Calculated properties

Task: estimate the PBEsol result for InRu4Ti (space group No. 216) (remark: without LO-TO splitting).
Answer: highest zone-center phonon 340 cm-1

Q: What does rVV10 give for C16H22O8 (space group No. 2) (at 2 GPa) (remark: without LO-TO splitting)?
A: The highest zone-center phonon is 3098 cm-1.